Computed values

compound, space group, system, functional, remark, DOS near E_F (about ±0.4 eV) [states/eV per atom]
Te, C2/m, at 0.5 GPa, rev-vdW-DF2, doubtful: it relaxed to a cell whose proportions differ from the given one's by over 8%, 0.573